DFT results

1. Sc3Mn2Si3 [Cmcm]: r²SCAN d(log moment)/d(log volume) 1.06, B 98.7 GPa
2. CoGaCr2O6 [R3]: r²SCAN+U d(log moment)/d(log volume) 1.08, B 227 GPa
3. Mn2Co4GaSn [R-3m]: r²SCAN d(log moment)/d(log volume) 0.95, B 173 GPa
4. L12 Ni3Cu: r²SCAN d(log moment)/d(log volume) 1.03, B 206 GPa
5. Ti3Co [Cmcm]: r²SCAN d(log moment)/d(log volume) 3.15, B 129 GPa
6. Ti2IrZn [Cmcm]: r²SCAN d(log moment)/d(log volume) 14.1, B 171 GPa
7. YCoNi2Ga4 [R-3m]: r²SCAN d(log moment)/d(log volume) 1.20, B 114 GPa
8. Ti4IrBi2 [I4/mcm]: r²SCAN d(log moment)/d(log volume) 2.72, B 86.1 GPa
9. Fe7Co [C2/m]: r²SCAN d(log moment)/d(log volume) 0.54, B 181 GPa
10. NiSb3(PO4)6 [R3]: r²SCAN+U d(log moment)/d(log volume) 0.02, B 72.4 GPa
11. Ho7Au2Te2 [C2/m]: r²SCAN (remark: 4f moments left out) d(log moment)/d(log volume) -0.45, B 64.8 GPa
12. Sc5Mg4Cu [P4/mmm]: r²SCAN d(log moment)/d(log volume) 1.65, B 54.2 GPa
13. Sr6Zn5 [Immm]: r²SCAN d(log moment)/d(log volume) 3.24, B 24.1 GPa
14. ordered Cr2Ge0.5Si0.5C [P-6m2]: r²SCAN d(log moment)/d(log volume) 2.64, B 137 GPa
15. Mn2ZnC [R-3m]: r²SCAN d(log moment)/d(log volume) 0.89, B 129 GPa
16. Eu3Ge5 [Cmcm]: r²SCAN d(log moment)/d(log volume) 0.06, B 51.4 GPa
17. Sc4Mg3Al [P4/mmm]: r²SCAN d(log moment)/d(log volume) 0.83, B 57.0 GPa
18. TiPtIn2 [Cmcm]: r²SCAN d(log moment)/d(log volume) 0.70, B 89.1 GPa
19. Sc6FeGe2 [P-62m]: r²SCAN d(log moment)/d(log volume) 1.15, B 79.1 GPa
20. Co2NiPd [P4/nmm]: r²SCAN d(log moment)/d(log volume) 0.47, B 199 GPa
21. Sc3Zn3Al [Imm2]: r²SCAN d(log moment)/d(log volume) -0.27, B 79.1 GPa
22. Ti4MnCo5 [P4/mmm]: r²SCAN d(log moment)/d(log volume) 1.36, B 161 GPa
23. Fe2MnGe [P4/mmm]: r²SCAN d(log moment)/d(log volume) 0.74, B 163 GPa
24. MoMnRh2 [I4/mmm]: r²SCAN d(log moment)/d(log volume) 1.15, B 215 GPa
25. Sc10Ge3Te3 [P-62m]: r²SCAN d(log moment)/d(log volume) 2.17, B 81.2 GPa
26. La2GeSi2 [Cmcm]: r²SCAN d(log moment)/d(log volume) -0.35, B 71.9 GPa
27. NiPO4 [Pnma]: r²SCAN+U d(log moment)/d(log volume) 1.67, B 66.5 GPa
28. ScZrIn [P63/mmc]: r²SCAN d(log moment)/d(log volume) 1.17, B 83.8 GPa
29. Sr2MnPt3Sb4 [P-4m2]: r²SCAN d(log moment)/d(log volume) 0.32, B 86.1 GPa
30. CrZr2S4 [C2/m]: r²SCAN d(log moment)/d(log volume) 0.73, B 67.6 GPa
31. LaY6In [P4/mmm]: r²SCAN d(log moment)/d(log volume) 0.81, B 39.6 GPa
32. VRu2Ir [Ama2]: r²SCAN d(log moment)/d(log volume) 7.94, B 306 GPa